Calculations on an O atom (bonded to 3 Ga; to 2 Ga without the defect; 2.74 Å from the defect) at an O vacancy holding one H (charge -1; as H on metal; the missing O was bonded to 1 In and 2 Ga; nearest metals Ga at 1.7 Å, Ga at 1.8 Å, In at 2.5 Å, Ga at 3.4 Å and Zn at 3.4 Å) in amorphous InGaZnO₄ generated with a cooling rate of 270 K/ps with HSE06 on r2SCAN geometries (remark: such values missed their lab check; a learned potential made the glass; metals trap two of the electrons, and in HSE06 such forms are almost never as stable as charge +1; includes a lasting rearrangement of the glass) yield a quadrupole coupling C_Q of ¹⁷O of 6.14 MHz.